We ran HSE on BaNiRhGe2 [I-4m2] and found that its electronic DOS in a window of about ±0.2 eV centered on the Fermi energy is 0.451 states/eV per atom. We ran rSCAN on ScZr2N3 [#71] and found that its electronic DOS in a window of about ±0.2 eV centered on the Fermi energy is 0.257 states/eV per atom. When FePt2Ni [#123] ((001)-plane biaxial strain: -0.5%) is calculated with r²SCAN, the electronic DOS in a window of about ±0.2 eV centered on the Fermi energy is 0.576 states/eV per atom, the ⟨vF⟩ is 4.440 10⁵ m/s, the degree of spin polarisation around EF is -52.86 %, the largest local spin magnetic moment μ_spin is 3.493 Bohr magnetons, the ΔE vs. the undeformed cell is 0.616 meV per atom and the mean in-plane stress σ∥ (positive = tensile) is -1.562 GPa. When TaMo3 [#71] (under +4.5% shear between [010] and [001]) is calculated with r2SCAN+D3(BJ)-ATM, the electronic DOS in a window of about ±0.2 eV centered on the Fermi energy is 0.445 states/eV per atom, the ⟨vF⟩ is 7.517 10⁵ m/s, the ΔE vs. the undeformed cell is 15.65 meV per atom and the shear stress component is 6.967 GPa.